Calculated properties

monoclinic CaSb2O4 (space group No. 12), free carriers (electrons); HSE06 + spin-orbit coupling; thermopower S with 1e+18 carriers/cm³ at 900 K -721 μV K⁻¹; thermopower S with 1e+19 carriers/cm³ at 900 K -523 μV K⁻¹; thermopower S with 1e+20 carriers/cm³ at 900 K -327 μV K⁻¹; thermopower S with 1e+21 carriers/cm³ at 900 K -155 μV K⁻¹
tetragonal CdIn2GeN4 (space group No. 121); r2SCAN + spin-orbit coupling (remark: The undoped crystal's own electrons and holes change the coefficient by 10 μV/K or more up to 10¹⁹ per cm³ at 600 K and up to 10²⁰ at 900 K, and the second set's often at heavier doping and lower temperature too. Those values, of which some even have their sign reversed, hang on the gap, and on giving electrons and holes the same relaxation time. r2SCAN usually makes a gap too narrow. HSE06 gives these bands a gap of 1.16 eV); thermopower S (undoped, T = 300 K) -608 μV K⁻¹; thermopower S (undoped, T = 600 K) -281 μV K⁻¹; thermopower S (undoped, T = 900 K) -181 μV K⁻¹
orthorhombic LaNiC2 (lanthanum nickel carbide) (space group No. 38); r²SCAN; ħω_p,a 3.8 eV; ħω_p,b 3.0 eV; Drude plasma energy ħω_p in the c direction 2.6 eV
wolframite InTaO4 (space group No. 13); r²SCAN; ⟨ħω_LO⟩ 75 meV
AgCu2NbSe4 (space group P-42m); r2SCAN + spin-orbit coupling; thermopower S (undoped, T = 900 K) 161 μV K⁻¹
tetragonal Nb4NiSi (niobium nickel silicide) (space group No. 124); r²SCAN; superconducting gap Δ 0.60 meV; superconducting gap spread 34 %; London magnetic penetration depth 91 nm; ξ 48 nm; electronic specific heat coefficient γ including electron-phonon enhancement 21 mJ/(K² mol of formula units); electronic density of states N(EF) for both spin directions 0.93 per eV per atom
tetragonal CaLa2Ta2N6 (calcium lanthanum tantalum nitride) (space group No. 139); r2SCAN + spin-orbit coupling (remark: The undoped crystal's own electrons and holes change the coefficient by 10 μV/K or more up to 10¹⁸ per cm³ at 300 K, up to 10¹⁹ at 600 K and up to 10²⁰ at 900 K, and the second set's often at heavier doping and lower temperature too. Those values, of which some even have their sign reversed, hang on the gap, and on giving electrons and holes the same relaxation time. r2SCAN usually makes a gap too narrow. HSE06 gives these bands a gap of 0.78 eV); a-axis electrical conductivity per relaxation time σ/τ of the undoped material at 300 K 0.023 ×10¹⁸ per Ω m s; a-axis electrical conductivity per relaxation time σ/τ of the undoped material at 600 K 0.79 ×10¹⁸ per Ω m s; a-axis electrical conductivity per relaxation time σ/τ of the undoped material at 900 K 3.1 ×10¹⁸ per Ω m s; relaxation-time-normalized electrical conductivity of the undoped crystal parallel to the c axis at 300 K 4.1e-05 ×10¹⁸ per Ω m s; relaxation-time-normalized electrical conductivity of the undoped crystal parallel to the c axis at 600 K 0.00097 ×10¹⁸ per Ω m s; relaxation-time-normalized electrical conductivity of the undoped crystal parallel to the c axis at 900 K 0.010 ×10¹⁸ per Ω m s
ZrNBr (space group R-3m); r2SCAN+rVV10 (remark: without LO-TO splitting); highest Γ-point phonon frequency 620 1/cm